{"formula": "W", "sg": "Im-3m", "case": "Al on W's site at the coherent twin boundary on (112)", "xc": "PBEsol on r2SCAN geometries", "remark": "not checked against measurements", "segregation energy (on the site nearest the fault plane, negative if bound) [eV]": 0.092, "segregation energy (on the lowest site near the fault, negative if bound) [eV]": -0.125}
{"formula": "C_Ni substitutional defect 0.7 Å beneath the Ni-terminated (100) surface of δ-Ni₂Si", "case": "indexed with b < a < c, C off-site after relaxation", "xc": "RPBE on rescaled rev-vdW-DF2 geometries", "remark": "the same calculation in rev-vdW-DF2 missed its lab check on pure metals", "segregation energy (from the like site 3.8 Å deep, negative if this site is favored) [eV]": -0.35}
{"formula": "tetragonal WSi₂", "sg": "No. 139", "case": "substitutional B on the Si site at a stacking fault on the (110) plane, fault vector 1/4[1-11]", "xc": "r2SCAN", "remark": "not checked against measurements", "segregation energy (on the site nearest the fault plane, negative if bound) [eV]": -0.229}
{"formula": "cubic Au", "sg": "No. 225", "case": "Sb replacing Au at the peak of the γ-surface path for a 1/6[11-2] displacement on (111)", "xc": "r2SCAN", "remark": "not checked against measurements", "segregation energy (on the site nearest the fault plane, negative if bound) [eV]": -0.116, "change in the fault energy per 1% of sites (estimated for a dilute random solution) [mJ/m²]": -3.1}
{"formula": "Ru", "sg": "P63/mmc", "case": "Re on Ru's site at the coherent twin boundary on (10-12)", "xc": "r2SCAN", "remark": "not checked against measurements", "segregation energy (on the tighter site in the fault plane, negative if bound) [eV]": -0.019}
{"formula": "hexagonal AlN", "sg": "No. 186", "case": "substitutional O solute on the N site at the (0001) growth fault (I1), in the q = +1 charge state", "xc": "HSE06 on r2SCAN geometries", "remark": "not checked against measurements", "segregation energy (on the site nearest the fault plane, negative if bound, from the side of the polar fault on which the guest's energy is lower) [eV]": 0.208, "segregation energy (on the lowest site near the fault, negative if bound, from the side of the polar fault on which the guest's energy is lower) [eV]": 0.003}
{"formula": "cubic Si", "sg": "No. 227", "case": "N substituting for Si at an extrinsic stacking fault (ESF) on (111), in the q = +1 charge state", "xc": "r2SCAN (VASP)", "remark": "not checked against measurements", "segregation energy (on the site nearest the fault plane, negative if bound) [eV]": 0.042, "segregation energy (on the lowest site near the fault, negative if bound) [eV]": 0.005}
{"formula": "Mo", "sg": "Im-3m", "case": "In on Mo's site at the top of the slip by 1/2[1-11] on (110)", "xc": "RPBE on r2SCAN geometries", "remark": "not checked against measurements", "segregation energy (on the site nearest the fault plane, negative if bound) [eV]": -0.637}
{"formula": "Ta", "sg": "Im-3m", "case": "S on Ta's site at the top of the slip by 1/2[1-11] on (110)", "xc": "r2SCAN", "remark": "not checked against measurements; a lower structure may be missing", "segregation energy (on the site nearest the fault plane, negative if bound) [eV]": -0.801, "change in the fault energy per 1% of sites (estimated for a dilute random solution) [mJ/m²]": -28.3}
{"formula": "As in place of one Ta atom 3.3 Å below the Si-terminated TaSi2(10-12) surface", "xc": "rev-vdW-DF2", "remark": "this method missed its lab check on pure metals; metastable, as a structure with a displaced host atom lies lower; reference state: metastable, as a structure with a displaced host atom lies lower", "segregation energy (from the like site 4.2 Å deep, negative if this site is favored) [eV]": -0.30}
{"formula": "cubic ZnTe", "sg": "No. 216", "case": "Cl_Te at the (111) CTB, rotational twin, charge state +1", "xc": "r2SCAN", "remark": "not checked against measurements", "segregation energy (on the site nearest the fault plane, negative if bound, from the side of the polar fault on which the guest's energy is lower) [eV]": -0.013}
{"formula": "cubic Cu", "sg": "No. 225", "case": "substitutional Pb on the Cu site at the (111) intrinsic stacking fault", "xc": "RPBE on r2SCAN geometries", "remark": "not checked against measurements", "segregation energy (on the site nearest the fault plane, negative if bound) [eV]": -0.074}